First-principles data

compound	system	functional	remark	lowest removal energy found among the sites, with any ligands supplied by the surface [eV]
Si(111):H (one H atop each top-layer Si atom) at an added H coverage of 10.4 per nm²	removal of one surface atom as SiH4(g), cell area 1.15 nm²	HSE06//r²SCAN+rVV10	not checked against measurements; a rebuilt layer, which a real surface needn't reach; an upper bound	3.99
F/Al(111) with 1.2 F atoms nm⁻² adsorbed on the originally clean surface	removal of one surface atom as AlF(g), cell area 0.83 nm²	rev-vdW-DF2//r²SCAN+rVV10	not checked against measurements; an upper bound	1.92